Simulation summary

Formula	Functional	Remark	Segregation energy from its most stable site in bulk Rh (negative if bound) [eV]
H diffusion within the Σ5 symmetric tilt grain boundary with (210) boundary plane and [001] tilt axis in fcc Rh	RPBE	the same calculation in r2SCAN missed its lab check	-0.39